Q: What does DFT-r2SCAN give for a Ga atom (bonded to 4 O; 3.89 Å from the defect) at interstitial H (charge -1; as a hydroxyl; nearest metals Ga at 2.4 Å, In at 2.7 Å, In at 2.8 Å, Ga at 3.0 Å and Ga at 3.1 Å) in amorphous indium-gallium oxide (1:1 In:Ga) (remark: such values missed their lab check; a learned potential made the glass; it may ionize in a larger cell; metals trap two of the electrons, and in HSE06 such forms are almost never as stable as charge +1)?
A: The ⁷¹Ga quadrupole coupling constant (C_Q) is -20.3 MHz and the asymmetry parameter of the nuclear quadrupole interaction is 0.82.

Task: estimate the RPBE at r2SCAN's lattice result for O on Sb's site in zinc-blende GaSb [F-43m] (charge +1, C3v symmetry, local vibrational mode: the 2nd highest of 3).
Answer: vibrational wavenumber in the harmonic approximation using a cell with 64 sites and a single k point 253 cm⁻¹

Q: What does DFT-HSE06 give for an oxygen–oxygen defect pair (O_i–O_i) in ferroelectric orthorhombic HfO2 (charge -1, spin 1/2, about C1 symmetry, nucleus: Hf with 7 O at 2.05 to 2.24 Å, 2.05 Å from the atom with the most spin) (remark: this charge is never the stable one; the electron may be partly the host's own)?
A: The spin density integrated over the atom's Voronoi cell is -0.009 electrons, the p-projected spin magnetization within the atom's PAW sphere is -0.001 electrons and the atomic d spin population ρd (PAW sphere) is -0.009 electrons.

Q: What does r2SCAN+rVV10 give for perovskite CaTiO3 with 4 Nd for Ca and 4 Al for Ti in 8 formula units (one quasi-random cell, stress-free, space group P1, pseudocubic axes a ≤ b ≤ c) (remark: not checked against measurements; the perovskite cell's tilts and polarity may come from its cation order)?
A: The average bond angle at the anions bridging octahedra is 159.5 deg and the maximum absolute deviation of the lattice angles α, β, γ from 90° is 0.1 deg.

Q: What does ωB97M-V//ωB97X-D3(BJ) give for the gas-phase dissociation TeH(NEt2)⁻ (in loosely held pieces) → Te(NEt2)⁻ + H (remark: not checked against measurements)?
A: The dissociation energy (T = 0 K) is 1.58 eV.

Q: What does DFT-PBEsol give for interstitial C at the Σ5 (310)[001] symmetric tilt grain boundary in fluorite CoSi2 (with 1.12 solute atoms per square nanometre) (remark: not checked against measurements; a lower structure may exist)?
A: The segregation energy relative to the equivalent site in bulk CoSi2 (negative if bound), most stable site is -1.03 eV.

Task: estimate the rev-vdW-DF2 result for MoI4 adsorbed on Mo(110) precovered with 5.3 I per nm² (1.12 nm² cell) (remark: an adsorbed state may be short-lived).
Answer: d_max(Mo-I) within the adsorbate 2.60 Å

Q: What does PBEsol + Landauer transport give for Mo substituting for Al at the Σ5 (310)[001] symmetric tilt grain boundary in θ-CuAl2 (2.2 solute atoms per nm²) (remark: the same calculation in r2SCAN missed its lab check on pure metals' clean boundaries; may include another fault beside the boundary; may not be converged)?
A: The solute-induced increase in specific grain boundary resistance is 0.498 fΩ m², the specific resistance is 0.945 fΩ m², the average electron reflection coefficient is 47.5 % and the G/A (Landauer) is 0.5022 ×10¹⁵ S/m².

Task: estimate the HSE06 on r2SCAN geometries result for an In atom (bonded to 5 O; 2.75 Å from the defect) at interstitial H (charge -1; as a hydroxyl; nearest metals Ga at 2.6 Å, In at 2.7 Å, In at 2.7 Å, In at 2.8 Å and Ga at 3.0 Å) in amorphous In-Ga oxide (In:Ga = 2:1) (remark: such values missed their lab check, which had only other elements; a learned potential made the glass; it may ionize in a larger cell; metals trap two of the electrons, and in HSE06 such forms are almost never as stable as charge +1; the sign means little, as η is near 1).
Answer: ¹¹⁵In NMR quadrupolar coupling parameter C_Q 112 MHz

Task: estimate the rev-vdW-DF2 result for RhCl(PF3)* dissociation to Rh(PF3)* + Cl* at the (100) surface of rhodium (remark: this method puts whole depositions too far uphill; a ligand is bound by another atom than usual).
Answer: reaction energy at infinite separation of the adsorbed species -0.22 eV

Q: What does DD-PBE0 on HSE06 geometries give for a magnesium–zinc defect pair (Mg_Ga–Zn_Ga) in wurtzite GaN [P6_3mc, #186] (charge 0, spin 1, about Cs symmetry, nucleus: Ga with 4 N at 1.94 to 1.95 Å, 4.91 Å from the atom with the most spin, mean of 2 alike) (remark: probably depends on the cell's size; the sign means little, as η is near 1)?
A: The e²qQ/h for ⁶⁹Ga is 1.81 MHz.

Q: What does DD-PBE0 on HSE06 geometries give for B on Al's site next to Mg on Al's site in wurtzite AlN [P63mc] (charge +1, spin 1, about Cs symmetry, nucleus: Al with 4 N at 1.87 to 1.92 Å, 1.92 Å from the atom with the most spin)?
A: The quadrupole coupling constant CQ(²⁷Al) is 5.57 MHz and the spin density integrated over the atom's Voronoi cell is 0.002 electrons.

Task: estimate the DD-PBE0 on HSE06 geometries result for O on P's site next to S on P's site in zinc-blende GaP [F-43m] (charge +1, spin 1/2, about Cs symmetry, nucleus: P with 4 Ga at 2.36 to 2.37 Å, 9.81 Å from the atom with the most spin) (remark: this charge is never the stable one).
Answer: spin density integrated over the atom's Voronoi cell 0.004 electrons

Q: What does harmonic transition-state theory on r2SCAN+rVV10//rev-vdW-DF2 give for the SiH3CH3* → CH3* + SiH3* step on Si-terminated tetragonal-phase MoSi2(112) at a pre-coverage of 16.9 Si nm⁻² (simulation cell of 1.24 nm² in the surface plane) (remark: the same calculation in rev-vdW-DF2 missed its lab check on clean surfaces' barriers; the surface itself rearranges; the layer rearranges into a lower form than its reference; the layer has a lower arrangement that the search missed; counts from the reactant's rearranged layer; the top may be too high, as its layer is in a higher form than the reactant's)?
A: The 200 °C forward rate constant, log10(k/s⁻¹) is -3.8, the 300 °C forward rate constant, log10(k/s⁻¹) is -1.2 and the 400 °C forward rate constant, log10(k/s⁻¹) is 0.7.

Task: estimate the DFT-PBEsol result for a single Al adatom on bare rutile TiO2(110) (remark: the same calculation in r2SCAN+rVV10 missed its lab check on metal adatoms; the adatom is metastable, as it's lower once it enters or rearranges the surface; depends on the slab's thickness).
Answer: Ead, free-atom reference (negative for exothermic adsorption) -4.013 eV

Task: estimate the r2SCAN on r2SCAN+rVV10 geometries result for a surface O atom (bonded to Zn, and to Ga of the adsorbate; accepting an H bond from O; 0.6 Å above the adsorbate-free surface's top heavy atom) beside the adsorbed product of the step O-Ga(NMe2)2* + H2O → O-Ga(NMe2)(OH)* + HNMe2 (earlier: Ga(NMe2)3 monomer binds at O-H and loses NMe2 as HNMe2) on hydroxylated wurtzite ZnO(0001), with 5.6 bridging OH per nm² (coverage 0.92 per nm²) (remark: the slab has an unscreened polarization field; the product may have lower forms).
Answer: net Bader charge of the oxygen atom in the ground state -1.27 e and final-state Bader charge of O, including the core-hole charge -0.77 e

Q: What does DFT-r2SCAN give for a lanthanum atom occupying a hafnium lattice site (La_Hf) in CHf [Fm-3m, #225] (remark: not checked against measurements)?
A: The La impurity formation energy, referenced to bulk La and bulk Hf is 5.25 eV.

Q: What does r2SCAN+rVV10 give for a Sn monomer on W(110)?
A: The distance to the closest W atom at the transition state for the easiest surface hop is 2.75 Å, the height above the topmost atom of the clean surface at the saddle point of the lowest-barrier hop is 2.35 Å, the Bader charge at the saddle point for the most favorable hop is 0.06 e and the adatom spin moment magnitude (Hirshfeld) at the lowest-barrier hopping saddle point is 0.00 μ_B.

Q: What does LAK ΔSCF on r2SCAN geometries give for an In atom (neighbours O at 2.09, 2.10, 2.12, 2.20 and 2.25 Å; nearest metal Zn at 3.11 Å) in amorphous In-Ga-Zn-O (In:Ga:Zn = 2:1:3) (sample 6, generated by quenching, no defect introduced) (remark: not checked against measurements; a learned potential made the glass)?
A: The EB(In 3d) − ⟨EB(In 3d, defect-free film)⟩ is 0.23 eV.

Task: estimate the r2SCAN-D4/SMD//B3LYP-D4 with no outer waters result for the aqueous conversion of [Fe(C4H2O4)(H2O)4]⁺ (octahedral, sextet, ligand bound by 2 carboxyl O) to [Fe(C4H3O4)(OH)(H2O)4]⁺ (octahedral, sextet, ligand bound by 1 carboxyl O, protonated at carboxyl O) (balanced by liquid water; ligand, in any protonation state: maleate) (remark: not checked against measurements).
Answer: standard Gibbs energy change (ΔG°, 25 °C) 1.9 kJ mol⁻¹

Q: What does binary-encounter-Bethe (BEB) theory on Hartree-Fock orbitals with an ωB97M-V threshold give for gaseous Sc(OH)(OiPr)2 (name: hydroxodiisopropoxoscandium) (remark: not checked against measurements)?
A: The total electron impact ionisation cross-section at 70 eV is 23.5 Å², the total electron impact ionisation cross-section at 100 eV is 23.5 Å², the total electron impact ionisation cross-section at 200 eV is 19.3 Å², the total electron impact ionisation cross-section at 500 eV is 11.6 Å² and the total electron impact ionisation cross-section at 1000 eV is 7.10 Å².

Q: What does r2SCAN with half a core hole give for an O atom (neighbours Zn at 1.91 Å (which has 3 O), In at 2.10 Å (5 O), In at 2.10 Å (4 O); 2.87 Å from the defect) at an O vacancy (charge 0; the missing O was bonded to 2 In, 1 Ga and 1 Zn; nearest metals Zn at 1.8 Å, Ga at 1.9 Å, In at 2.6 Å, In at 2.6 Å and Ga at 3.3 Å) in amorphous InGaZnO4 with a low mass density of 4.75 g cm⁻³ (broadened by 1 eV, energy scale aligned to the experimental peak of ZnO) (remark: such values missed their lab check; a learned potential made the glass)?
A: The E_onset (O K-edge, σ = 0.25 Mb) is 531.13 eV, the E_centroid (O K-edge XAS, 528–548 eV) is 538.43 eV, the O K-edge NEXAFS peak position (1st of 4) is 532.9 eV, the O K-edge absorption peak energy (2nd of 4 peaks) is 536.4 eV, the O K-edge photoabsorption peak location (no. 3 of 4) is 539.3 eV and the O K-edge XAS peak position (4th of 4 peaks) is 544.5 eV.

Q: What does DFT-r2SCAN give for a chlorine interstitial defect (Cl_i) in B2Hf [P6/mmm, #191] (ground-state configuration, Cl adjacent to 2 B)?
A: The minimum Cl-B distance is 1.65 Å and the separation of the chlorine atom from the closest ideal Cl-neighboring boron lattice site is 1.08 Å.

Task: estimate the HSE06-D3(BJ)//r2SCAN+rVV10 with a ωB97M-V cluster correction result for the etch step (*O)3SiF + HF(g) + H2O(g) → (*O)2SiF2 + *OH + H2O(g) (HF breaking the Si-O back bond, with H2O as the proton's relay; once the site has reacted with 1 HF) on dehydroxylated α-quartz SiO2(0001) with siloxane bridges (periodic slab with a lateral area of 1.44 nm²) (remark: r2SCAN+rVV10 missed its lab check on barriers; a better way to the gas may need less).
Answer: overall barrier height (greatest energy of any state above any preceding one, desorption steps included) 0.98 eV